Formula; Case; Theory; Remark; Polycrystalline bulk modulus in the Hill approximation [GPa]; Modulus of rigidity (Hill average) [GPa]
polar orthorhombic (Pca21) Hf0.5Zr0.5O2 with Si on 3.12% of the cation sites and uncompensated vacancies on 1.56% of the O sites; stress-free, one quasi-random Zr16Hf15SiO63 cell; DFT (PBEsol); not checked against measurements; 195; 101
monoclinic (P21/c) ZrO2 with La on 6.25% of the cation sites, compensating vacancies on 1.56% of the O sites and uncompensated vacancies on 3.12% of the O sites; stress-free, one quasi-random Zr30La2O61 cell; r²SCAN+rVV10; not checked against measurements; 147; 84
polar o-HfO2 with 6.25% of the cations replaced by Ce; no applied stress, one SQS realization with cell contents Hf30Ce2O64; DFT (PBEsol); not checked against measurements; 217; 108
polar orthorhombic (Pca21) Hf0.5Zr0.5O2 with Sc on 12.5% of the cation sites and Ta on 12.5% of the cation sites; stress-free, one quasi-random Hf12Zr12Sc4Ta4O64 cell; r²SCAN+rVV10; not checked against measurements; 210; 113